Relaxed structures from a DFT study of Zn on Ga's site at the perfect basal screw dislocation in GaN (P63mc)

They can include metastable forms and reference structures, such as a clean host or a free molecule. Learned potentials proposed many of the starting structures, and made any amorphous part.

The defect in the dipole's cell (Ga287N288Zn, net moment 1 μB), relaxed in r2SCAN:
576
Lattice="16.6421 -15.5336 1.5917 16.5744 15.5336 -1.592 0 0 12.7345" pbc="T T T"
N 23.264 7.458 -0.678
Ga 10.365 8.082 -0.627
N 12.207 7.45 -0.475
Ga 21.43 8.096 -0.511
N 21.434 10.05 -0.493
Ga 12.209 10.669 -0.49
N 21.431 4.876 -0.394
Ga 12.221 5.499 -0.416
N 17.738 7.459 -0.405
Ga 15.899 8.092 -0.398
N 15.899 10.042 -0.404
Ga 17.738 10.681 -0.398
N 15.906 4.865 -0.31
Ga 17.743 5.509 -0.319
N 17.733 12.632 -0.325
Ga 15.894 13.267 -0.303
N 12.206 2.263 -0.181
Ga 21.38 2.922 -0.2
N 17.727 2.275 -0.129
Ga 15.896 2.915 -0.141
N 15.93 -0.317 0.141
Ga 17.76 0.328 0.119
N 21.429 -0.339 0.22
Ga 12.242 0.318 0.183
N 3.858 2.274 0.205
Ga 29.725 2.917 0.179
N 17.77 -2.904 0.326
Ga 15.931 -2.267 0.301
Ga 23.232 0.339 0.308
N 25.982 2.249 0.339
N 12.247 -2.916 0.39
Ga 21.455 -2.28 0.426
N 10.431 -0.323 0.379
Ga 10.414 -2.268 0.533
N 23.296 -2.898 0.633
Ga 7.61 2.902 0.561
N 7.613 4.851 0.61
Ga 26.04 5.495 0.628
N 10.405 -5.495 0.654
Ga 23.307 -4.851 0.657
N 27.012 -5.499 0.937
Ga 6.701 -4.848 0.939
Ga 24.199 8.091 0.887
N 6.69 -2.892 0.965
N 24.217 4.854 0.991
Ga 9.444 5.488 0.965
N 9.431 7.441 0.95
Ga 27.017 -2.268 1.055
Ga 24.192 2.903 1.065
N 20.499 7.464 1.096
Ga 13.135 8.086 1.124
N 13.137 10.035 1.106
Ga 20.504 10.681 1.114
N 28.851 -2.916 1.196
Ga 4.854 -2.271 1.174
N 27.029 -0.323 1.202
N 9.393 2.248 1.245
N 13.148 4.86 1.2
Ga 20.501 5.515 1.195
N 14.975 7.454 1.194
Ga 18.661 8.096 1.18
N 18.663 10.047 1.186
Ga 14.975 10.675 1.19
Ga 6.645 0.349 1.316
N 18.663 4.873 1.281
Ga 14.984 5.503 1.268
N 14.973 12.625 1.273
Ga 18.658 13.268 1.274
N 4.837 -0.319 1.388
N 32.532 -0.316 1.445
Ga 28.84 0.318 1.401
N 20.444 2.27 1.422
Ga 13.137 2.912 1.401
Ga 1.145 0.328 1.474
N 14.97 2.271 1.467
Ga 18.634 2.923 1.451
N 14.984 -13.262 1.709
Ga 18.677 -12.612 1.746
N 18.678 -0.319 1.741
Ga 15.002 0.322 1.715
N 13.177 -0.322 1.79
Ga 20.501 0.334 1.76
N 28.803 2.264 1.762
Ga 4.794 2.925 1.836
N 18.696 -10.662 1.908
Ga 15.012 -10.03 1.914
N 15.01 -2.908 1.909
Ga 18.69 -2.268 1.913
Ga 26.976 2.911 1.934
N 13.175 -10.673 1.977
Ga 20.534 -10.022 1.996
N 15.007 -8.081 1.99
Ga 18.694 -7.44 2.007
N 18.696 -5.49 2
Ga 15.01 -4.858 1.993
N 20.526 -2.908 2.019
Ga 13.172 -2.271 1.956
N 24.288 -0.318 2.034
Ga 9.446 0.319 1.962
N 6.589 2.242 2.023
N 20.533 -8.074 2.094
Ga 13.167 -7.445 2.058
N 13.172 -5.497 2.074
Ga 20.537 -4.858 2.075
N 9.463 -8.087 2.232
N 9.464 -2.904 2.166
Ga 24.244 -2.259 2.236
N 26.994 4.853 2.174
Ga 6.663 5.487 2.191
Ga 24.235 -7.451 2.301
N 24.242 -5.497 2.27
Ga 9.472 -4.854 2.258
N 7.635 -5.487 2.511
Ga 26.079 -4.859 2.516
Ga 7.64 -2.256 2.546
N 23.268 7.447 2.501
N 26.07 -2.909 2.605
N 10.39 4.85 2.598
Ga 23.269 5.492 2.591
Ga 10.366 8.08 2.556
N 12.207 7.449 2.709
Ga 21.431 8.094 2.672
N 21.435 10.047 2.69
Ga 12.21 10.666 2.693
N 3.921 -2.9 2.765
Ga 29.777 -2.272 2.815
N 7.687 -0.311 2.757
Ga 26.046 0.318 2.806
N 23.192 2.241 2.792
Ga 10.38 2.906 2.835
N 21.429 4.876 2.786
Ga 12.221 5.499 2.768
N 17.738 7.46 2.78
Ga 15.898 8.091 2.786
N 15.9 10.042 2.78
Ga 17.739 10.68 2.786
N 15.905 4.866 2.875
Ga 17.741 5.51 2.867
N 17.735 12.631 2.858
Ga 15.896 13.265 2.88
N 2.075 -0.315 3.041
N 29.781 -0.323 2.974
Ga 3.901 0.339 3.028
N 12.207 2.263 3.004
Ga 15.89 2.916 3.047
Ga 21.398 2.923 2.959
Ga 31.606 0.322 3.056
N 17.717 2.274 3.065
N 17.751 -13.259 3.313
Ga 15.919 -12.618 3.319
N 15.926 -0.318 3.327
Ga 17.754 0.328 3.306
N 21.443 -0.323 3.399
Ga 12.242 0.318 3.367
N 3.858 2.274 3.387
Ga 29.742 2.914 3.362
N 15.935 -10.669 3.491
Ga 17.772 -10.026 3.505
N 17.767 -2.904 3.513
Ga 15.929 -2.267 3.486
Ga 23.249 0.35 3.477
N 25.998 2.248 3.521
N 21.463 -10.658 3.589
Ga 12.249 -10.031 3.595
N 17.77 -8.076 3.592
Ga 15.931 -7.442 3.582
N 15.933 -5.492 3.587
Ga 17.772 -4.854 3.584
N 12.247 -2.916 3.574
Ga 21.46 -2.273 3.608
N 10.431 -0.323 3.563
N 12.24 -8.082 3.656
Ga 21.465 -7.445 3.701
N 21.469 -5.493 3.683
Ga 12.244 -4.864 3.672
Ga 10.414 -2.267 3.717
Ga 7.61 2.902 3.744
Ga 10.398 -7.448 3.809
N 10.405 -5.497 3.837
Ga 23.308 -4.852 3.84
N 23.297 -2.898 3.816
N 7.613 4.852 3.794
Ga 26.05 5.493 3.81
N 23.302 -8.093 3.871
N 27.013 -5.502 4.12
Ga 6.7 -4.846 4.123
N 6.69 -2.891 4.149
Ga 9.444 5.488 4.149
N 9.431 7.44 4.134
Ga 24.202 8.088 4.07
Ga 27.02 -2.272 4.235
Ga 24.216 2.906 4.24
N 24.223 4.856 4.172
N 20.501 7.463 4.279
Ga 13.136 8.085 4.308
N 13.138 10.033 4.29
Ga 20.505 10.68 4.298
N 28.853 -2.92 4.38
Ga 4.853 -2.27 4.358
N 27.038 -0.327 4.382
N 9.393 2.248 4.429
N 13.149 4.859 4.385
Ga 20.503 5.513 4.379
N 14.976 7.453 4.379
Ga 18.662 8.096 4.364
N 18.664 10.046 4.37
Ga 14.976 10.674 4.373
Ga 6.644 0.35 4.5
N 18.666 4.872 4.464
Ga 14.984 5.503 4.453
N 14.976 12.624 4.457
Ga 18.658 13.268 4.459
N 4.836 -0.318 4.572
N 32.536 -0.318 4.629
Ga 28.849 0.315 4.582
N 20.469 2.274 4.593
Ga 13.137 2.912 4.588
Ga 18.648 2.922 4.631
Ga 1.149 0.328 4.658
N 14.97 2.271 4.656
N 15 -13.263 4.896
Ga 18.678 -12.612 4.928
N 18.686 -0.316 4.923
Ga 15.001 0.322 4.901
Ga 20.511 0.338 4.943
N 28.816 2.261 4.943
N 13.176 -0.322 4.975
Ga 4.793 2.925 5.02
N 18.696 -10.662 5.09
Ga 15.014 -10.029 5.098
N 15.009 -2.908 5.094
Ga 13.171 -2.271 5.14
Ga 18.692 -2.266 5.096
Ga 9.446 0.32 5.145
Ga 26.991 2.91 5.106
N 13.18 -10.674 5.161
Ga 20.534 -10.022 5.179
N 15.008 -8.08 5.173
Ga 13.168 -7.445 5.241
Ga 18.694 -7.439 5.191
N 18.697 -5.489 5.184
Ga 15.01 -4.857 5.177
N 20.53 -2.904 5.201
N 24.293 -0.315 5.212
N 6.588 2.242 5.207
N 20.533 -8.074 5.278
N 13.172 -5.497 5.258
Ga 20.538 -4.856 5.258
N 9.464 -2.904 5.35
N 9.465 -8.088 5.416
Ga 9.472 -4.855 5.441
Ga 24.246 -2.259 5.417
N 27 4.852 5.357
Ga 6.663 5.487 5.375
Ga 24.235 -7.453 5.484
N 24.242 -5.499 5.452
N 7.635 -5.49 5.693
Ga 26.079 -4.863 5.698
Ga 7.641 -2.255 5.73
N 23.27 7.447 5.683
Ga 10.366 8.08 5.74
N 26.07 -2.913 5.784
N 10.389 4.85 5.782
Ga 23.275 5.493 5.776
N 3.921 -2.9 5.949
N 7.687 -0.311 5.941
N 12.207 7.45 5.893
Ga 21.433 8.093 5.855
N 21.436 10.046 5.873
Ga 12.211 10.664 5.876
Ga 29.78 -2.276 5.996
Ga 26.055 0.317 5.976
N 23.209 2.244 5.95
Ga 10.379 2.907 6.019
N 21.434 4.878 5.968
Ga 12.221 5.499 5.952
N 17.739 7.458 5.963
Ga 15.899 8.091 5.97
N 15.9 10.041 5.965
Ga 17.739 10.68 5.971
N 17.734 12.631 6.043
Ga 21.414 2.927 6.136
N 15.909 4.865 6.059
Ga 17.745 5.508 6.051
Ga 15.895 13.265 6.065
N 2.075 -0.315 6.226
N 29.788 -0.327 6.156
Ga 3.9 0.339 6.212
Ga 31.612 0.321 6.238
N 12.205 2.263 6.188
N 17.734 2.276 6.249
Ga 15.899 2.915 6.231
N 17.758 -13.26 6.498
Ga 15.929 -12.617 6.502
N 15.932 -0.316 6.51
Ga 17.762 0.329 6.491
Ga 29.757 2.914 6.536
N 21.451 -0.32 6.582
Ga 12.241 0.318 6.551
N 3.858 2.274 6.572
N 15.938 -10.669 6.675
Ga 17.774 -10.025 6.689
N 17.771 -2.902 6.697
Ga 15.932 -2.266 6.67
N 10.43 -0.323 6.746
Ga 23.258 0.352 6.659
N 26.009 2.246 6.691
N 21.462 -10.658 6.773
Ga 12.254 -10.031 6.778
N 12.241 -8.082 6.84
N 17.771 -8.075 6.775
Ga 15.932 -7.441 6.765
N 15.935 -5.491 6.771
Ga 17.774 -4.852 6.768
N 12.247 -2.917 6.758
Ga 21.463 -2.271 6.791
Ga 21.464 -7.444 6.885
N 21.468 -5.492 6.866
Ga 12.245 -4.864 6.856
Ga 10.414 -2.267 6.9
Ga 7.609 2.902 6.928
Ga 10.4 -7.449 6.994
N 10.405 -5.497 7.02
Ga 23.308 -4.854 7.022
N 23.298 -2.902 6.996
N 7.613 4.852 6.977
Ga 26.053 5.491 6.992
N 23.301 -8.093 7.055
N 27.013 -5.502 7.304
Ga 6.701 -4.847 7.306
N 6.69 -2.891 7.332
Ga 9.444 5.489 7.332
N 9.431 7.441 7.318
Ga 24.203 8.089 7.253
Ga 27.022 -2.283 7.411
Ga 24.228 2.907 7.419
N 24.227 4.857 7.352
Ga 4.854 -2.27 7.541
N 27.048 -0.34 7.549
N 20.502 7.462 7.462
Ga 13.135 8.085 7.492
Ga 18.664 8.095 7.548
N 13.137 10.035 7.476
Ga 20.505 10.68 7.482
N 28.857 -2.922 7.562
N 9.392 2.248 7.613
N 13.149 4.86 7.568
N 18.672 4.872 7.649
Ga 14.985 5.503 7.636
Ga 20.511 5.513 7.564
N 14.976 7.453 7.562
N 18.664 10.046 7.554
Ga 14.975 10.674 7.557
N 14.972 12.625 7.641
Ga 18.658 13.268 7.643
Ga 6.644 0.35 7.684
N 4.837 -0.319 7.756
N 32.534 -0.318 7.817
Ga 1.147 0.328 7.844
Ga 28.856 0.309 7.76
N 14.972 2.271 7.836
N 20.497 2.278 7.78
Ga 13.138 2.912 7.77
Ga 18.663 2.923 7.818
N 15.01 -13.265 8.078
Ga 18.678 -12.613 8.114
N 18.697 -0.313 8.107
Ga 15.003 0.323 8.084
Ga 20.526 0.34 8.132
N 28.841 2.254 8.116
N 13.178 -0.322 8.158
Ga 4.793 2.925 8.205
N 13.183 -10.674 8.345
N 18.696 -10.663 8.275
Ga 15.017 -10.029 8.282
N 15.01 -2.908 8.277
Ga 13.172 -2.271 8.323
Ga 18.697 -2.264 8.28
Ga 9.446 0.319 8.329
Ga 27.028 2.9 8.255
Ga 20.534 -10.023 8.363
N 15.01 -8.08 8.357
Ga 13.169 -7.446 8.425
Ga 18.695 -7.438 8.374
N 13.173 -5.497 8.442
N 18.699 -5.488 8.368
Ga 15.01 -4.857 8.361
Ga 20.54 -4.853 8.442
N 20.535 -2.899 8.386
N 24.294 -0.335 8.392
N 6.589 2.242 8.391
N 20.533 -8.075 8.462
N 9.464 -2.904 8.533
N 26.998 4.839 8.541
N 9.467 -8.089 8.599
N 24.242 -5.496 8.637
Ga 9.473 -4.854 8.624
Ga 24.243 -2.272 8.599
Ga 6.663 5.487 8.559
Ga 24.235 -7.451 8.668
N 7.636 -5.489 8.875
Ga 26.08 -4.862 8.883
Ga 7.64 -2.256 8.914
N 23.269 7.453 8.862
Ga 10.365 8.081 8.924
N 26.074 -2.91 8.968
N 10.389 4.85 8.965
Ga 23.287 5.493 8.966
Ga 21.434 8.094 9.038
N 3.921 -2.9 9.133
N 7.687 -0.311 9.124
Ga 26.049 0.265 9.125
N 23.257 2.226 9.097
Ga 12.221 5.499 9.136
N 12.206 7.45 9.077
N 17.739 7.459 9.146
N 15.899 10.042 9.148
N 21.435 10.048 9.057
Ga 12.208 10.668 9.061
Ga 29.777 -2.275 9.182
Ga 10.379 2.907 9.202
N 15.909 4.866 9.241
N 21.441 4.879 9.155
Ga 17.746 5.509 9.233
Ga 15.899 8.091 9.154
Ga 17.739 10.68 9.154
N 17.733 12.631 9.226
Ga 15.894 13.266 9.249
N 29.778 -0.324 9.346
Ga 21.447 2.934 9.33
N 2.075 -0.315 9.41
Ga 3.9 0.339 9.396
Ga 31.604 0.32 9.425
N 12.206 2.263 9.37
N 17.731 2.276 9.424
Ga 15.899 2.916 9.411
N 17.755 -13.26 9.684
Ga 15.924 -12.619 9.69
N 15.933 -0.316 9.692
Ga 12.242 0.318 9.734
Ga 17.763 0.329 9.671
Ga 29.739 2.914 9.732
N 21.47 -0.31 9.768
N 26.076 2.168 9.82
N 3.858 2.274 9.756
N 15.937 -10.67 9.861
Ga 17.773 -10.025 9.873
Ga 15.932 -7.441 9.949
N 12.247 -2.916 9.941
N 17.771 -2.902 9.878
Ga 15.932 -2.266 9.853
N 10.431 -0.323 9.93
Ga 23.288 0.369 9.851
N 21.463 -10.658 9.957
Ga 12.252 -10.033 9.962
N 12.241 -8.084 10.023
N 17.771 -8.076 9.959
N 15.935 -5.492 9.954
N 21.47 -5.493 10.048
Ga 12.245 -4.863 10.039
Ga 17.774 -4.852 9.95
Ga 21.469 -2.264 9.976
Ga 21.465 -7.445 10.068
Ga 10.414 -2.268 10.084
Ga 7.61 2.902 10.112
N 23.302 -8.092 10.239
Ga 10.401 -7.445 10.176
N 10.406 -5.494 10.202
Ga 23.308 -4.853 10.208
N 23.301 -2.9 10.185
N 7.613 4.852 10.161
Ga 26.035 5.497 10.174
Ga 24.202 8.083 10.437
N 27.011 -5.5 10.489
Ga 6.702 -4.848 10.491
N 6.691 -2.892 10.515
N 24.227 4.904 10.543
Ga 9.444 5.488 10.516
N 9.431 7.441 10.502
Ga 27.013 -2.275 10.602
N 20.502 7.462 10.645
N 28.848 -2.914 10.748
Ga 4.854 -2.271 10.725
Zn 24.112 2.923 10.739
Ga 20.508 5.512 10.748
N 14.975 7.454 10.745
Ga 13.135 8.087 10.675
Ga 18.663 8.095 10.731
N 13.136 10.037 10.658
N 18.663 10.046 10.737
Ga 14.974 10.676 10.741
Ga 20.504 10.681 10.665
N 27.023 -0.315 10.75
N 9.393 2.248 10.796
N 13.149 4.86 10.751
N 18.669 4.873 10.831
Ga 14.984 5.503 10.819
N 14.97 12.627 10.824
Ga 18.657 13.268 10.826
N 4.837 -0.319 10.939
Ga 6.645 0.349 10.867
Ga 28.835 0.317 10.948
N 32.532 -0.317 11
Ga 1.146 0.328 11.027
N 14.971 2.271 11.016
N 20.484 2.277 10.95
Ga 13.138 2.912 10.952
Ga 18.657 2.922 10.992
N 14.996 -13.264 11.268
Ga 18.677 -12.612 11.298
N 13.178 -0.322 11.341
N 18.692 -0.314 11.287
Ga 15.003 0.323 11.266
Ga 20.521 0.339 11.309
N 28.77 2.267 11.302
Ga 4.793 2.925 11.388
N 13.179 -10.675 11.53
N 18.696 -10.662 11.459
Ga 15.014 -10.03 11.465
Ga 20.534 -10.022 11.547
N 15.008 -8.08 11.54
Ga 15.01 -4.857 11.544
N 15.01 -2.908 11.459
Ga 13.172 -2.27 11.507
Ga 18.696 -2.265 11.462
Ga 9.446 0.319 11.512
Ga 26.936 2.935 11.5
N 20.533 -8.074 11.645
Ga 13.168 -7.446 11.608
Ga 18.694 -7.439 11.558
N 13.172 -5.498 11.625
N 18.698 -5.49 11.55
Ga 20.538 -4.857 11.623
N 20.531 -2.906 11.562
N 24.284 -0.312 11.591
N 6.589 2.242 11.574
N 9.464 -2.905 11.717
N 26.991 4.859 11.726
Ga 6.663 5.487 11.742
N 9.471 -8.081 11.78
N 24.242 -5.496 11.822
Ga 9.472 -4.856 11.809
Ga 24.242 -2.256 11.787
Ga 24.235 -7.451 11.853
N 7.635 -5.491 12.06
Ga 26.078 -4.858 12.067
Ga 7.641 -2.256 12.097
N 10.39 4.85 12.148
Ga 23.276 5.499 12.134
N 26.069 -2.905 12.156
N 3.921 -2.9 12.316
N 7.687 -0.312 12.308
Ga 29.775 -2.27 12.366
Ga 26.033 0.322 12.362
N 23.132 2.199 12.417
Ga 10.379 2.907 12.386
N 29.774 -0.317 12.524
N 2.075 -0.315 12.593
Ga 3.9 0.339 12.579
Ga 31.602 0.322 12.606
N 17.752 -13.259 12.867
Ga 15.922 -12.617 12.873
N 15.936 -10.669 13.044
N 21.463 -10.658 13.141
Ga 12.249 -10.03 13.144
Ga 17.772 -10.025 13.056
N 17.77 -8.076 13.142
Ga 15.931 -7.442 13.133
N 15.934 -5.492 13.137
Ga 17.773 -4.854 13.133
N 12.24 -8.082 13.207
N 21.468 -5.492 13.233
Ga 12.244 -4.863 13.223
Ga 21.465 -7.444 13.252
N 23.302 -8.092 13.423
Ga 10.398 -7.447 13.36
